Calculations on titanium nitride with r2SCAN0 yield a long-wavelength transverse optical (TO) phonon frequency of 554 cm⁻¹.
With BLYP, we obtain for rock-salt ytterbium monosulfide [Fm-3m, No. 225] a long-wavelength transverse optical (TO) phonon frequency of 184 cm⁻¹. In experiments on it, the zone-centre TO phonon is 203 cm⁻¹ (77 K, IR).
With DFT (PBE), we obtain for perovskite potassium cobalt fluoride (remark: the highest polar mode's) a long-wavelength transverse optical (TO) phonon frequency of 378 cm⁻¹.
With r2SCAN meta-GGA, we obtain for orthorhombic tantalum(V) nitride (remark: the highest polar mode's) a long-wavelength transverse optical (TO) phonon frequency of 859 cm⁻¹.
With BLYP, we obtain for Cu3BiS3 [P212121, No. 19] (remark: the highest polar mode's) a long-wavelength transverse optical (TO) phonon frequency of 303 cm⁻¹.
With rVV10, we obtain for cubic europium(II) fluoride a long-wavelength transverse optical (TO) phonon frequency of 180 cm⁻¹. Measurements on EuF2 (Fm-3m) find a zone-centre TO phonon of 194 cm⁻¹ (fluorite, infrared-active F1u mode).
Calculations on pyrochlore yttrium dititanate [Fd-3m, No. 227] with BLYP (remark: the highest polar mode's) yield a long-wavelength transverse optical (TO) phonon frequency of 510 cm⁻¹.
With r2SCAN meta-GGA, we obtain for cadmium silicon phosphide [I-42d, No. 122] (remark: the highest polar mode's) a long-wavelength transverse optical (TO) phonon frequency of 478 cm⁻¹.